- Cu5In [Cmmm]: DFT-r2SCAN mean Bader charge (Cu) -0.08 e, mean Bader charge (In) 0.38 e